Simulation summary

r2SCAN run on MgDy2Si2 [P4/mbm] finished: volume-normalised absorption cross-section of a small spherical particle in water over 400–700 nm = 12 μm²/μm³, volume-normalised absorption cross-section of a small spherical particle in water over 700–1350 nm = 5.1 μm²/μm³
r2SCAN+rVV10 run on SnBiTe2 [Cmcm] finished: plasma energy = 4.76 eV, Fermi-surface rms average of vF = 8.36 ×10⁵ m/s, bulk resistivity × electron mean free path = 19.4 ×10⁻¹⁶ Ω m², minimum unscreened plasma frequency = 4.56 eV, ωp,max = 4.93 eV, ρ × λ (best axis) = 17.6 ×10⁻¹⁶ Ω m²
r2SCAN+U+rVV10 run on HgCo2Cl6 [C2/c] finished: Neel temperature = 17 K, mean-field ordering temperature = 42 K, Weiss temperature = -42 K, magnon bandwidth = 7.4 meV, highest magnon speed = 3.4 km/s, velocity of the slowest spin waves = 1.4 km/s
r2SCAN run on Fe5Mn2Ta [I4/mmm] finished: per-atom electron population of the occupied Ta(5d) states = 4.2, mean energy of the filled tantalum 5d states measured from the Fermi level = -3.04 eV, per-atom electron population of the occupied Mn(3d) states = 5.6, mean energy of the filled manganese 3d states measured from the Fermi level = -3.18 eV, per-atom electron population of the occupied Fe(3d) states = 6.7, mean energy of the filled iron 3d states measured from the Fermi level = -2.66 eV
r2SCAN+rVV10 run on Ni3CaSr [P3m1] finished: saturation magnetic polarisation Js = 0.059 T, degree of spin polarisation at the Fermi energy = -31 %
r2SCAN run on Au3AgBa6 [P21/m] finished: shortest Ba–Au bond length = 3.24 Å, shortest Ba–Ag bond length = 3.52 Å
r2SCAN run on NiFe [Pmma] finished: volumetric mass density = 8.45 g cm⁻³ [experimental value: NiFe (tetrataenite, P4/mmm): density 8.275 g/cm³ (calculated from cell)]
r2SCAN run on CaAu2Ga [P63/mmc] finished: per-atom electron population of the occupied Au(5d) states = 9.7, mean energy of the filled gold 5d states measured from the Fermi level = -4.82 eV, per-atom electron population of the occupied Ga(4s) states = 1.5, mean energy of the filled gallium 4s states measured from the Fermi level = -6.35 eV, per-atom electron population of the occupied Ga(4p) states = 2.6, mean energy of the filled gallium 4p states measured from the Fermi level = -3.07 eV
r2SCAN shifted to the HSE06 gap run on RuTeSe [P21/c] finished: 589 nm refractive index along an indicatrix axis inclined at 46° to a = 4.57, b-axis refractive index at 589 nm = 5.12, 589 nm refractive index for polarization 31° off the c-axis = 5.46
r2SCAN run on SnScAgSeS2 [Cmcm] finished: V/N = 23.3 Å^3/atom
r2SCAN run on Li2AgPb [F-43m] finished: computed energy gap = 0.00 eV
r2SCAN run on AuEr [Cmcm] finished: imaginary part of the interband dielectric function at 0.5 eV = 65, imaginary part of the interband dielectric function at 0.75 eV = 51, imaginary part of the interband dielectric function at 1 eV = 41, imaginary part of the interband dielectric function at 1.25 eV = 36, imaginary part of the interband dielectric function at 1.5 eV = 24, imaginary part of the interband dielectric function at 2 eV = 14